compound  system  functional  remark  Arrhenius activation energy of molecular desorption (250 °C) [eV]  log10 of the rate constant of molecular desorption in s⁻¹ (150 °C)  log10 of the rate constant of molecular desorption in s⁻¹ (250 °C)  log10 of the rate constant of molecular desorption in s⁻¹ (350 °C)  log10 of the rate constant of molecular desorption in s⁻¹ (450 °C)
methyl-terminated amorphous SiO<sub>2</sub> with residual OH (2.8 Si-CH<sub>3</sub> and 1.4 OH per nm²), a model of SiOCH  aniline adsorbed, 1.45 nm² cell  transition-state theory on HSE06-D3(BJ)//r2SCAN+rVV10  not checked against measurements; one patch of a glass that a learned potential made; the slab may have a lower form  0.94  6.3  8.5  9.9  11.0